Q: What does HSE06 on r2SCAN geometries give for an O atom (bonded to 1 Ga and 3 Zn; 3.10 Å from the defect) at an O vacancy (charge 0; the missing O was bonded to 4 Zn; nearest metals Zn at 1.5 Å, Zn at 1.8 Å, Zn at 1.9 Å, Zn at 2.5 Å and Zn at 3.3 Å) in a-Ga-Zn-O (cation ratio Ga:Zn = 1:5) (remark: such values missed their lab check; a learned potential made the glass)?
A: The quadrupole coupling C_Q of ¹⁷O is 3.81 MHz.

Q: What does HSE06 on r2SCAN geometries give for an O atom (bonded to 4 In; 2.88 Å from the defect) at interstitial H (charge +1; as a hydroxyl; nearest metals Zn at 2.4 Å, Zn at 2.5 Å, Zn at 2.5 Å, In at 2.6 Å and Zn at 2.6 Å) in amorphous In-Zn oxide (In:Zn = 1:2) (remark: such values missed their lab check; a learned potential made the glass)?
A: The quadrupole coupling C_Q of ¹⁷O is 1.91 MHz.

Q: What does LAK on r2SCAN geometries give for an O atom (bonded to 1 In and 2 Zn; 3.37 Å from the defect) at an O vacancy holding two H (charge 0; as two H on metals; the missing O was bonded to 1 In and 2 Zn; nearest metals Zn at 1.9 Å, In at 2.1 Å, Zn at 2.1 Å, Zn at 2.8 Å and Zn at 3.0 Å) in amorphous indium gallium zinc oxide with an atomic ratio of In:Ga:Zn = 5:1:6 (remark: such values missed their lab check; a learned potential made the glass; includes a lasting rearrangement of the glass)?
A: The quadrupole coupling C_Q of ¹⁷O is 3.93 MHz.

Task: estimate the LAK on r2SCAN geometries result for an O atom (bonded to 3 In and 1 Zn at 2.11 to 2.19 Å) in amorphous In-Zn oxide (In:Zn = 5:1) (defect-free, quenched sample 6) (remark: such values missed their lab check; a learned potential made the glass).
Answer: quadrupole coupling C_Q of ¹⁷O 1.22 MHz

Q: What does r2SCAN with semicore states give for an O atom (bonded to 1 In and 2 Ga at 1.82 to 2.17 Å) in amorphous indium gallium zinc oxide with an atomic ratio of In:Ga:Zn = 2:3:1 (pristine structure from quench run 6) (remark: such values missed their lab check; a learned potential made the glass)?
A: The quadrupole coupling C_Q of ¹⁷O is 4.95 MHz.

Q: What does HSE06 on r2SCAN geometries give for an O atom (bonded to 3 Ga; 3.70 Å from the defect) at an O vacancy (charge 0; the missing O was bonded to 3 Ga; nearest metals Ga at 1.2 Å, Ga at 1.7 Å, Ga at 2.6 Å, Ga at 3.1 Å and Ga at 3.1 Å) in amorphous Ga-Zn oxide (Ga:Zn = 5:1) (remark: such values missed their lab check; a learned potential made the glass; includes a lasting rearrangement of the glass)?
A: The quadrupole coupling C_Q of ¹⁷O is 4.52 MHz.

Task: estimate the r²SCAN result for an O atom (bonded to 4 In; 3.68 Å from the defect) at an O vacancy with one H 4.4 Å away (charge -1; as H on metal; the missing O was bonded to 2 In and 2 Zn; the metals nearest to the vacant site are In at 1.8 Å, In at 2.0 Å, Zn at 2.2 Å, Zn at 3.2 Å and In at 3.5 Å) in a-In-Zn-O (cation ratio In:Zn = 2:1) (remark: such values missed their lab check; a learned potential made the glass; the structure isn't a minimum in HSE06; it may ionize in a larger cell; metals trap two of the electrons, and in HSE06 such forms are almost never as stable as charge +1).
Answer: quadrupole coupling C_Q of ¹⁷O 1.87 MHz and field-gradient asymmetry η 0.34

Q: What does LAK on r2SCAN geometries give for an O atom (neighbours Ga at 1.84 Å (which has 4 O), Ga at 1.89 Å (4 O), In at 2.18 Å (5 O); 3.05 Å from the defect) at an O vacancy holding one H (charge -1; as H on metal; the missing O was bonded to 1 In and 2 Ga; nearest metals In at 1.5 Å, Ga at 2.1 Å, Ga at 2.1 Å, In at 3.2 Å and Ga at 3.4 Å) in a-In-Ga-O (cation ratio In:Ga = 2:1) (remark: such values missed their lab check; a learned potential made the glass; the structure isn't a minimum in HSE06; it may ionize in a larger cell; metals trap two of the electrons, and in HSE06 such forms are almost never as stable as charge +1)?
A: The quadrupole coupling C_Q of ¹⁷O is 4.87 MHz and the field-gradient asymmetry η is 0.30.